* PdCu5Sn2 (Pm), -0.5% uniaxial strain along [100]: r2SCAN DOS within ~0.2 eV of E_F 0.294 states/eV per atom, energy relative to the unstrained structure 0.117 meV atom⁻¹, σ (uniaxial, tension positive) -0.650 GPa
* HfZrO4 (Cmmm), +1.5% biaxial strain in the (001) plane, other dimensions held: GLLB-SC (remark: doubtful) hole effective mass (harmonic mean over directions) 2.105 m_e
* NiCo5Pd2 (P3m1, no. 156), -3% equibiaxial strain in (0001): EAM (force field) volume per atom 11.8 Å^3/atom
* monoclinic TiO: PBEsol minimum distance from Ti to any other atom 1.971 Å